DFT results

compound	space group	functional	G [GPa]	Young's modulus [GPa]
orthorhombic Ca3AlGe3	#44	DFT (r2SCAN)	36	89
BaAg4Se3	Cmcm	r2SCAN+rVV10	13	37
LaGeBO5 stillwellite	#144	DFT (r2SCAN)	65	169
orthorhombic ZnAl2GeN4	#31	r2SCAN+rVV10	117	294
tetragonal Cu2InAlS4	#82	DFT (r2SCAN)	32	84
orthorhombic SrGa2B2O7	#63	DFT (r2SCAN)	39	103
cubic BaSrZnWO6	#216	DFT (r2SCAN)	68	176
orthorhombic Pr2Tb3Ga4	#62	r2SCAN+rVV10	32	82
rhombohedral Ca2Au10Bi3	#160	r2SCAN+rVV10	28	77
BaCuScSe3	Cmcm	DFT (r2SCAN)	32	80
hexagonal Cs6ReAs4	#186	r2SCAN+rVV10	8	21
tetragonal Ta4CoAs	#125	r2SCAN+rVV10	144	357
monoclinic MnSc4S7	#8	DFT (r2SCAN)	44	113
cubic CoOs3	#221	DFT (r2SCAN)	239	594
monoclinic Na2CrF4	#14	r2SCAN+U	24	61
orthorhombic Pr3GaTe2	#70	r2SCAN+rVV10	31	80
Ti3TlC	Pm-3m	DFT (r2SCAN)	81	208
MgPt3Ga3	R-3	DFT (r2SCAN)	54	143
orthorhombic Ta4BTe8	#55	r2SCAN+rVV10	29	65
trigonal LiSn2Te3	#164	r2SCAN+rVV10	18	47
monoclinic HfTi4N	#15	DFT (PBEsol)	69	179
Cu7In	Fm-3m	DFT (r2SCAN)	48	129
tetragonal TiSb2	#140	DFT (r2SCAN)	55	137
monoclinic Ca3Ge2P4	#14	DFT (r2SCAN)	42	101
NbAl3	Pm-3m	r2SCAN+rVV10	79	198
monoclinic CaMg5O6	#12	DFT (r2SCAN)	115	276
Sr3SiO5	P4/ncc	DFT (r2SCAN)	51	121
tetragonal Pm5Ag3	#140	DFT (r2SCAN)	16	44
monoclinic SrCaPt	#14	DFT (r2SCAN)	16	40
orthorhombic Sc4AsTe3	#65	r2SCAN+rVV10	43	107
orthorhombic InAl2N3	#36	r2SCAN+rVV10	103	261
monoclinic Pr5Ir2O12	#12	DFT (r2SCAN)	61	160